Simulation summary

- RaAuSF [P4/nmm, No. 129]: HISS (remark: without LO-TO splitting) highest zone-center phonon frequency 279 cm-1